Within r2SCAN meta-GGA, tetragonal MoSi2 (moly disilicide) in I4/mmm (C11b-type, [110] compression, transverse and shear stresses relaxed) is found to have a Si–Si distance for the most elongated neighbor pair under 10% compressive strain of 2.675 Å, a Si–Si distance for the most elongated neighbor pair under 12% compressive strain of 2.711 Å and a Si–Si distance for the most elongated neighbor pair under 14% compressive strain of 2.755 Å.

TiSi2 in Fddd (C54 structure, axes b < a < c, in tension along [110], other stresses relaxed) was studied in r2SCAN meta-GGA, where its interatomic distance for the most elongated Si–Si neighbor pair under 12.5% tensile strain equals 3.132 Å, its interatomic distance for the most elongated Si–Si neighbor pair under 14% tensile strain equals 3.199 Å, its interatomic distance for the most elongated Si–Si neighbor pair under 14.6% tensile strain equals 3.236 Å, its interatomic distance for the most elongated Si–Si neighbor pair under 15% tensile strain equals 3.270 Å, its interatomic distance for the most elongated Si–Si neighbor pair under 15.3% tensile strain equals 3.283 Å and its interatomic distance for the most elongated Si–Si neighbor pair under 15.6% tensile strain equals 3.344 Å.

Within r2SCAN meta-GGA, cubic Si (elemental silicon) in Fd-3m (relaxed (111)[11-2] shear, constant hydrostatic P = 8 GPa, stress and strain measured from the pressurized state) is found to have a separation of the neighboring silicon atoms pulled apart most when sheared to 17.5% strain of 2.326 Å, a separation of the neighboring silicon atoms pulled apart most when sheared to 21% strain of 2.329 Å, a separation of the neighboring silicon atoms pulled apart most when sheared to 24.5% strain of 2.333 Å, a separation of the neighboring silicon atoms pulled apart most when sheared to 28% strain of 2.337 Å, a separation of the neighboring silicon atoms pulled apart most when sheared to 31.5% strain of 2.341 Å and a separation of the neighboring silicon atoms pulled apart most when sheared to 35% strain of 2.346 Å.